compound	space group	system	theory	remark	E_form [eV]
LiRhSe₂	P3̄m1, #164	neutral Rhᵢ center, 36-atom simulation cell, with respect to the elemental phases	r2SCAN	-	2.32
La₃CdAlS₇	P6₃, #173	neutral Cdᵢ center, 24-atom simulation cell, with respect to the elemental phases	PBEsol	-	2.73
Ti₆PtAu	Pm3̄, #200	neutral Ti_{Au} center, 32-atom simulation cell, with respect to the elemental phases	HSE06	doubtful: it includes the strain energy of another functional's geometry	2.50
In₃Ga₃AsSb₅	P3m1, #156	neutral V_{In} center (site 1 of 3), 36-atom simulation cell, with respect to the elemental phases	GAM	doubtful	1.84